optB88-vdW run on Cs₂AuH₅ (cesium gold hydride) (space group I4mm, no. 107), -2% biaxial strain parallel to (001) finished: average electron effective mass = 0.66 m_e
HSEsol run on RbAlPH (space group P6₃mc, no. 186) finished: average electron effective mass = 0.41 m_e
hybrid DFT (HSE06) run on tristrontium tungstate (space group C2/m, no. 12), +2% (010) biaxial strain, out-of-plane dimension fixed finished: average electron effective mass = 0.93 m_e
DFT-LDA run on Ca₂SnTe₃ (calcium tin telluride) (space group P3̄m1, no. 164) finished: average electron effective mass = 0.42 m_e